According to transition-state theory on r2SCAN+rVV10, the reaction Mo(PhEt)2 → Mo(PhEt)* + PhEt (with further changes of bonds; Mo(PhEt)2 = bis(ethylbenzene)molybdenum) on SiO2 (amorphous, dried, strained exposed Si, 1.4 free OH/nm²) (lateral cell area 1.45 nm², under 10 Pa of gas) (remark: not checked against measurements; one patch of a glass that a learned potential made; other bonds change too; the slab has a lower form) has a Arrhenius activation energy of desorption of the gaseous product (250 °C) of 0.61 eV, a log10 of the prefactor of desorption of the gaseous product in s⁻¹ (250 °C) of 18.1 and a log10 of the rate constant of desorption of the gaseous product in s⁻¹ (250 °C) of 12.3. At the transition-state theory on rev-vdW-DF2//r2SCAN+rVV10 level, the reaction Ru(EtCp)2 → C14H17Ru* + H* (by C-H scission; Ru(EtCp)2 = bis(ethylcyclopentadienyl)ruthenium) at a full inhibitor layer of butyltrihydroxysilane (bound by Si(nBu)(OH)3 → SiC4H11O3* + ½ H2; 5.4 per nm²) on bare Cu(111) slab (lateral cell area 1.48 nm², under 10 Pa of gas) (remark: not checked against measurements; a surface atom is drawn up, over an unknown barrier; from a constrained structure, not a true saddle; the final products' energy is unknown; the reference layer relaxed to a lower form; with estimated vibrations) shows a log10 of the net rate per site in s⁻¹, ignoring competing reactions (150 °C) of -40.3, a log10 of the net rate per site in s⁻¹, ignoring competing reactions (250 °C) of -32.7 and a log10 of the net rate per site in s⁻¹, ignoring competing reactions (350 °C) of -27.5. At the r2SCAN+rVV10 level, the reaction O-[C3H9Si]* + InMe3 → O-InMe2* + [C3H9Si]Me (InMe3 = trimethylindium) at a full inhibitor layer of (dimethylamino)trimethylsilane (bound by SiMe3(NMe2) + H* → SiC3H9* + C2H7N; 2.5 per nm²), less one molecule per cell, on amorphous HfO2 with 6.7 OH per nm² (1.19 nm² cell) (remark: not checked against measurements; one patch of a glass that a learned potential made) shows a transition-state energy (relative to the separated reactants) of 1.15 eV, an activation barrier (from the adsorbed state) of 2.40 eV, a reaction energy (from the separated reactants to the adsorbed products) of -0.31 eV and a reaction energy (from the separated reactants to the separated products) of 0.18 eV. According to rev-vdW-DF2//r2SCAN+rVV10, the reaction [C4H9S]* + HfCp2Me2 → Me* + [C4H9S]Hf(C5H5)2Me (HfCp2Me2 = bis(cyclopentadienyl)dimethylhafnium) at a full inhibitor layer of butanethiol (bound by BuSH → C4H9S* + ½ H2; 5.7 per nm²) on bare Ru(0001) slab (supercell area of 1.57 nm²) (remark: not checked against measurements; an inhibitor lifts off the surface, over an unknown barrier; from a constrained structure, not a true saddle) has a transition-state energy (relative to the separated reactants) of 6.46 eV and an activation barrier (from the adsorbed state) of 6.94 eV.